First-principles data

Ge1 K1 Se3 V1 (space group P21/m) | r2SCAN+rVV10 | theoretical minimum vertical gap between the valence and conduction bands: 0.20 eV